According to DFT-PBE, In₄Ga₃P₂As₅ [R3m] (-2.4% biaxial strain in the (0001) plane) has a volume of 25 Å³/atom.

At the MACE-MPA-0 (machine-learned potential) level, Mg6CdZnO8 [Cmmm] shows a volume of 10 Å³/atom.

According to DFT-PBEsol, Ta2NbC3 [Immm] has a volume of 11 Å³/atom.

According to PET-OMat-S (machine-learned potential), Ni2AuSn [P4/mmm] has a volume of 15 Å³/atom.

According to MACE-MPA-0 (machine-learned potential), KPtS₆I [P312] (+1.5% biaxial strain in the (10-10) plane) has a volume of 31 Å³/atom.

According to GFN1-xTB (tight binding), Ge₃Si [P3m1] has a volume of 24 Å³/atom.

At the PBE+D3(BJ) level, TiSn₃S₃Se₅ [P3m1] (+0.5% biaxial strain in the (0001) plane) shows a volume of 24 Å³/atom.

At the DFT-PBEsol level, Au₃Ge [Fm3̄m] shows a volume of 18 Å³/atom.